We ran HSE06 hybrid DFT on a Si vacancy with added 3 H near the interface of nitrided SiO2 on 4H-SiC(11-20) (site 2.2 Å into 4H-SiC from slab interface 1) (remark: one site in one model; the defect moves or rebonds away from this site; includes a wider rearrangement of the stack; not checked against measurements) and found that its binding energy (positive if bound) relative to 3 free H atoms (charge +1 before and after) is 10.62 eV, its binding energy (positive if bound) relative to 3 free H atoms (charge 0 before and after) is 11.85 eV and its binding energy (positive if bound) relative to 3 free H atoms (Fermi level at mid-gap of 4H-SiC) is 11.65 eV.